First-principles data

DFT (r2SCAN) predicts that an In atom (with a share of the trapped electrons; neighbours O at 2.09, 2.13, 2.16, 2.23 and 2.38 Å; nearest metal In at 2.88 Å; 2.01 Å from the defect) at an O vacancy (charge 0; the missing O was bonded to 3 In; nearest metals In at 1.9 Å, In at 2.0 Å, In at 2.1 Å, Zn at 2.9 Å and Ga at 3.4 Å) in InGaZnO$_{4}$ quenched into the amorphous state at 3 K ps⁻¹ (remark: a learned potential made the glass) has a change in atomic-sphere s occupancy Δn$_{s}$ (same atom, with the defect minus without) of 0.04.